DFT results

formula & symmetry & system & method & remark & result \\
\hline
monoclinic Ba2 Cu2 Se5 Th1 & C2/m, No. 12 & - & HSE06 & - & computed E$_g$^dir 1.675 eV \\
Zr2TaGe2 & P4/mbm & (100) surface, 3.5 Å film & HSE06 & doubtful: it includes the strain energy of another functional's geometry & surface energy 2.5 J/m2 \\
monoclinic Hf2 S4 Te2 Zr1 & C2/m, No. 12 & - & r²SCAN+D3(BJ) & - & V/N 26 A^3/atom \\
rhombohedral Cd1 Cs1 N3 O6 & R3, No. 146 & - & HLE16 & - & computed largest spacing between adjacent energy levels near the Fermi level 2.918 eV; computed gap between the highest occupied and lowest unoccupied levels 2.918 eV \\
Ag3SbO4 & P-43n & - & r2SCAN & - & ρ 6.863 g/cc; average nearest-neighbour interatomic distance 2.075 Å; lattice constant a 6.270 Å \\
(001)-oriented orthorhombic B3 N1 Ti3 surface & Cmcm, No. 63 & 7.5 Å thick film & r²SCAN+D3(BJ)-ATM & - & surface energy 3.7 J/m2 \\
monoclinic In1 Sb1 Se1 & Pm, No. 6 & - & GAM & doubtful: it includes the strain energy of another functional's geometry & E$_f$ -0.2 eV/atom \\
Bi4Ge3O12 & I-43d & - & PBEsol+D3(BJ) & doubtful: it includes the strain energy of another functional's geometry & E$_f$ -1.4 eV/atom \\
rhombohedral Bi2 S2 Te1 & R3m, No. 160 & - & sX-LDA & - & computed E$_g$^dir 1.001 eV \\
Sr2Ag & I4/mcm & (101) surface, 15.8 Å film & r²SCAN+SOC & - & computed bandgap 0.0 eV \\
orthorhombic Ag1 Al4 Cu1 Pt2 & Pmm2, No. 25 & - & PBEsol & - & V/N 15 A^3/atom \\
orthorhombic Cu2 Ge1 S3 & Imm2, No. 44 & $\mathrm{Si_{S}}$ (next to 2 Cu and 2 Ge), substitution level 1/15 & r2SCAN & - & lattice constant a 3.736 Å; lattice parameter b 11.03 Å; c 5.353 Å; doped-site bond distance d$_{avg}$, averaged over the 4 nearest neighbours 2.347 Å; per-atom volume change ΔV/V$_0$ 0.444 % \\